Simulation summary

Within r²SCAN+rVV10, a parallel MgCl₂-on-PtS₂ heterobilayer sliding from the AbC AbC to the AbC BcA configuration (sites lettered from the bottom, anions in capitals, strained to a common lattice) (remark: not checked against measurements) is found to have an energy barrier for sliding out of AbC BcA stacking of 12.61 meV per unit cell, a sliding barrier per area (out of AbC BcA stacking) of 1.153 meV/Å², a sliding barrier starting from the AbC AbC stacking configuration of 11.47 meV per unit cell and a peak interlayer shear stress (out of AbC BcA stacking) of 274 MPa.